{"formula": "BeCd3Se4", "sg": "P-43m", "xc": "PET-OMat-S+D3(BJ) (machine-learned potential)", "mixing enthalpy with respect to F-43m BeSe and F-43m CdSe [meV atom⁻¹]": 37.58}